Simulation summary

| crystal | symmetry | method | remark | result |
|---|---|---|---|---|
| cubic Mn3CrPt12 | Im-3m, #229 | DFT (PBEsol) | - | mixing energy relative to MnPt3 and CrPt3 in the Pm-3m structure 7.286 meV/atom; Hill-averaged shear modulus GH 101.5 GPa; Young's modulus (Voigt–Reuss–Hill average) 268.5 GPa; largest normal-mode wavenumber at the simulation cell's Brillouin-zone center 214.5 cm-1; Poisson's ratio νH in the Hill approximation 0.323; longitudinal acoustic velocity (polycrystalline average) 4.603 km s⁻¹ |
| tetragonal MnCrPt6 | P4/mmm, #123 | HSE06 hybrid DFT | doubtful: it includes the strain energy of another functional's geometry | mixing energy relative to MnPt3 and CrPt3 in the Pm-3m structure -5.125 meV/atom |